First-principles data

| Crystal | Functional | Interfacial work of separation [J/m2] | Shortest film–substrate distance [Å] | Interfacial dipole shift [eV] |
|---|---|---|---|---|
| cubic GaAs(100)/rock-salt HoN(100) interface | r²SCAN+rVV10 | 1.21 | 1.98 | 1.68 |
| Fm-3m Li2O(111) on Pnma SrZnO2(001) | r²SCAN+rVV10 | 0.927 | 1.80 | -1.07 |